Simulation summary

At the PBEsol level, V3IrN (Pm-3m) shows an incompressibility of 288 GPa.